{"compound": "dissociative attachment process e + SiF₃Br → Br + SiF₃⁻ in the gas phase", "method": "ωB97M-V//ωB97X-D3(BJ)", "remark": "not checked against measurements", "thermochemical onset at 0 K [eV]": 1.70}
{"compound": "Ir(111), with a quarter layer of O in fcc hollows (2×2)", "system": "surface O atom (bonded to Ir, and to C and Mo of the adsorbate; 0.9 Å above the adsorbate-free surface's top heavy atom) beside intact adsorbed Mo(CO)6, coverage 0.98 per nm²", "method": "r2SCAN on r2SCAN+rVV10 geometries", "remark": "partly dissociated, with a bond stretched by over 18%; at best metastable, as a reacted form is lower; a bond of the surface opens", "O Bader charge (ground state) [e]": -1.16, "QTAIM charge of O in the presence of the core hole, including the hole's charge [e]": -0.76}
{"compound": "a-SiO₂ functionalized with OH at 4.1 groups/nm²", "system": "C atom (in C4H12N, which has no bond to the surface; bonded to 3 H and C; 2.0 Å below the adsorbate-free surface's top heavy atom) of reacted HNEt2 (turned into C4H12N (with H from the slab, with no bond to the surface)), θ = 0.69 nm⁻²", "method": "PBEsol ΔSCF on r2SCAN+rVV10 geometries", "remark": "its lab check passed, but had no case like this; one small patch, and a learned potential made the glass; the surface is metastable, as it has a lower form; other products may be lower", "C 1s binding energy (referenced to the vacuum level of the adsorbate-free surface, calibrated to one measured line) [eV]": 290.33}
{"compound": "amorphous In-Zn-O with In:Zn = 1:3", "system": "O atom (bonded to 4 Zn; 3.54 Å from the defect) at an O vacancy (charge 0; the missing O was bonded to 1 In and 3 Zn; nearest metals Zn at 1.8 Å, Zn at 1.8 Å, Zn at 1.8 Å, In at 2.2 Å and Zn at 3.1 Å)", "method": "r2SCAN", "remark": "not checked against measurements; a learned potential made the glass; includes a lasting rearrangement of the glass; with the core hole its sign may differ", "initial-state chemical shift of the O 1s binding energy from its mean in the defect-free film [eV]": 0.46, "ΔEB(O 1s, initial state) with respect to the same site in the defect-free cell [eV]": 0.35}